BaSrAlTaO6 (space group P4/nmm, no. 129), (2 1 0) surface by DFT-r2SCAN -> VBM depth below vacuum 5.21 eV
PbHf2O6 (space group P4_2/mnm, no. 136), (1 1 0) surface by r2SCAN+rVV10 -> VBM depth below vacuum 7.21 eV
ZnIn2SiP4 (space group Pc), (010) surface by r2SCAN+rVV10 -> VBM depth below vacuum 5.41 eV
Ca3(PO4)2 (space group R-3m, no. 166), (0001) surface by DFT-r2SCAN -> VBM depth below vacuum 4.90 eV
BaBe2As2 (space group I4/mcm, no. 140), (1 1 2) surface by r2SCAN+rVV10 -> VBM depth below vacuum 4.13 eV
BeGa2O4 (space group Pnma, no. 62), (1 2 1) surface by r2SCAN+rVV10 -> VBM depth below vacuum 7.17 eV
CaAlCrO4 (space group Pnma, no. 62), (1 0 1) surface by DFT-r2SCAN -> VBM depth below vacuum 5.69 eV
KCdAlP2 (space group P2/m), (11-1) surface by DFT-r2SCAN -> VBM depth below vacuum 4.04 eV
Li2PoO4 (space group P4_122, no. 91), (1 0 0) surface by DFT-r2SCAN -> VBM depth below vacuum 6.89 eV
ThMo2O8 (space group P4/mcc, no. 124), (1 0 2) surface by DFT-r2SCAN -> VBM depth below vacuum 7.88 eV
Ba2Ca3Si2N6 (space group C2/m, no. 12), (1 1 0) surface by DFT-r2SCAN -> VBM depth below vacuum 3.10 eV
Al5GeP4 (space group I-4, no. 82), (1 3 0) surface by DFT-PBEsol -> VBM depth below vacuum 4.87 eV
Na2CaCl4 (space group Pbam, no. 55), (0 1 0) surface by DFT-r2SCAN -> VBM depth below vacuum 7.49 eV
La4Te3S3 (space group Pmc2_1, no. 26), (1 3 0) surface by r2SCAN+rVV10 -> VBM depth below vacuum 4.55 eV
KGaP2 (space group P2_12_12_1, no. 19), (0 0 1) surface by DFT-r2SCAN -> VBM depth below vacuum 2.14 eV
Lu5Se6S2 (space group P4_332, no. 212), (1 0 0) surface by r2SCAN+rVV10 -> VBM depth below vacuum 5.66 eV
NiMo2O7 (space group P-1, no. 2), (0 0 1) surface by r2SCAN+U+rVV10 -> VBM depth below vacuum 8.62 eV
Sc2MgZrAs4 (space group I4/mmm, no. 139), (1 0 0) surface by DFT-r2SCAN -> VBM depth below vacuum 4.44 eV
Cu3Ti2Ta2O12 (space group Pn-3, no. 201), (1 0 0) surface by r2SCAN+U -> VBM depth below vacuum 5.97 eV
Cd3Si2Se6 (space group P-31c, no. 163), (10-10) surface by r2SCAN+rVV10 -> VBM depth below vacuum 5.57 eV
pyroxene-type BiGaO3, (0 1 0) surface by DFT-r2SCAN -> VBM depth below vacuum 4.89 eV
Sr2BiInS5 (space group Cmc2_1, no. 36), (0 1 0) surface by r2SCAN+rVV10 -> VBM depth below vacuum 5.93 eV
B-Gd2O3, (2 0 -1) surface by r2SCAN+rVV10 -> VBM depth below vacuum 6.09 eV
NiZr2N3 (space group P2_1/m, no. 11), (1 0 -1) surface by DFT-r2SCAN -> VBM depth below vacuum 3.95 eV